Simulation summary

Calculations on orthorhombic V14WMo in Cmmm with r²SCAN yield a C44 of 71.8 GPa, a C55 of 36.9 GPa and a C66 of 49.6 GPa. Calculations on monoclinic TiAs2O7 in P21/c with r²SCAN yield a me* (DOS) of 5.6 m_0, a 300 K effective density of conduction-band states NC of 3.3e+20 per cm³, a spacing of the two lowest CBs of 0.00 eV, an effective hole mass of 22 m_0, a hole density-of-states effective mass of 16 m_0 and a Nv at 300 K of 1.7e+21 per cm³. With r2SCAN+rVV10, we obtain for B2 KCl in Pm-3m an occupation n_3p per K atom of 6.0, an occupied K 3p band centre relative to the VBM of -11.60 eV, an occupation n_3p per Cl atom of 5.8 and an occupied Cl 3p band centre relative to the VBM of -0.90 eV. Calculations on tetragonal V5W4Mn in P4/mmm with r²SCAN yield a volume-specific absorption cross-section σ_abs/V of a small sphere in H₂O (400–700 nm) of 11 μm²/μm³ and a volume-specific absorption cross-section σ_abs/V of a small sphere in H₂O (700–1350 nm) of 4.3 μm²/μm³. Calculations on MgMnSb in P4/nmm with r²SCAN yield an absolute value of the spin moment μS at the Mn site (SOC included) of 3.73 μB. With r²SCAN, we obtain for Hf2ZnB2 in Cmmm a volume per atom of 13.0 Å^3/atom. Calculations on Sr4Al6MoO16 in I-4m2 with r²SCAN yield a basal-plane hole effective mass of 2.1 m_0 and a hole effective mass along c of 1.9 m_0. With r2SCAN+rVV10, we obtain for orthorhombic KHgI3·H2O in Pna21 a hole effective mass along c of 0.68 m_0, a hole effective mass along the a axis of 1.6 m_0 and a hole eff. mass (b direction) of 1.6 m_0. Calculations on orthorhombic Yb4Ge3O9F6 in Cmcm with r²SCAN yield a magnetization of 0.17 T. With r2SCAN+U, we obtain for cubic Rb2MnVF6 in Fm-3m an effective mass of electrons of 0.50 m_0. Calculations on monoclinic CeNbN3 in P21/m with r2SCAN shifted to the HSE06 gap yield a theoretical absorption edge offset above Eg of 0.10 eV, a direct absorption onset at α = 10 μm⁻¹ of 2.32 eV, an α at 589 nm (direct transitions only) of 0.00 per μm and a maximum theoretical PV efficiency for a 0.5-micrometer-thick absorber (direct absorption only) of 18.1 %. Calculations on monoclinic Tl2Ca2USe6 in C2/m with r2SCAN+rVV10 yield a mh at 12° to [001] of 0.77 m_0, a hole effective mass at 12° from the normal to the bc plane of 2.9 m_0 and a hole eff. mass (b direction) of 3.0 m_0.